compound & case & functional & remark & result \\
\hline
gaseous WPhCl4 & name: tetrachloro(phenyl)tungsten & ωB97M-V//ωB97X-D3(BJ) & not checked against measurements & adiabatic ionization energy (AIE) 8.07 eV \\
gaseous GaMe2(NMe2) & name: (dimethylamido)dimethylgallium & B2GP-PLYP-D3(BJ)//ωB97X-D3(BJ) & not checked against measurements & adiabatic ionization energy (AIE) 7.44 eV \\
gaseous Mo(EtCp) & name: (ethylcyclopentadienyl)molybdenum & ωB97M-V//ωB97X-D3(BJ) & not checked against measurements & adiabatic ionisation energy to the rearranged cation 5.49 eV; VEA 0.76 eV; adiabatic electron affinity 0.96 eV; first VDE of the corresponding monoanion 0.99 eV \\
gaseous Mo(N2) & name: (dinitrogen)molybdenum & ωB97M-V//ωB97X-D3(BJ) & not checked against measurements & adiabatic ionization energy (AIE) 6.28 eV; VEA 0.63 eV; adiabatic electron affinity 0.66 eV; first VDE of the corresponding monoanion 0.64 eV \\
gaseous [MgBr2]2 & name: magnesium dibromide dimer & PBE0-D3(BJ)//ωB97X-D3(BJ) & not checked against measurements & adiabatic ionization energy (AIE) 9.47 eV; VEA 0.77 eV; adiabatic electron affinity (anion optimises to a rearranged structure) 1.91 eV; vertical detachment energy (VDE) of the structurally rearranged anion 2.81 eV \\
gaseous Co(CO)3(NO) & name: tricarbonyl(nitrosyl)cobalt & B2GP-PLYP-D3(BJ)//ωB97X-D3(BJ) & not checked against measurements & adiabatic ionization energy (AIE) 7.83 eV; adiabatic electron affinity 1.09 eV; first VDE of the corresponding monoanion 1.80 eV \\
gaseous Co(NO)(NCMe) & name: (acetonitrile)(nitrosyl)cobalt & ωB97M-V//ωB97X-D3(BJ) & not checked against measurements; spin-contaminated; a ground state's spin is unsure & adiabatic ionisation energy to the rearranged cation 5.96 eV \\
gaseous RuOF2 & name: difluorooxoruthenium & CCSD(T)//ωB97X-D3(BJ) & not checked against measurements; a ground state's spin is unsure & adiabatic ionization energy (AIE) 10.79 eV \\